Simulation summary

HfIn₂MgO₆ [P3̄m1] (uniaxial [112̄0] strain of +2.25%, laterally clamped) was studied in PBEsol, where its strain energy per atom equals 3.888 meV per atom and its uniaxial stress (tension positive) equals 4.353 GPa.

MgZn5O6 [P3m1] (+2% biaxial strain in the (0001) plane) was studied in rigid-ion Morse (force field), where its strain energy per atom equals 4.467 meV per atom and its avg. in-plane stress (+ = tension) equals 2.813 GPa.